First-principles data

formula	symmetry	functional	result
M'-yttrium tantalate	P2/c, monoclinic	HSE06	avg. distance from Ta to its 6 NNs 2.011 Å
tantalum niobium nitride (TaNbN$_{2}$)	Amm2, orthorhombic	r2SCAN	avg. distance from Ta to its 6 NNs 2.199 Å
TaNb3N4O4	Cm	r2SCAN	avg. distance from Ta to its 6 NNs 2.067 Å; avg. distance from Nb to its 6 NNs 2.058 Å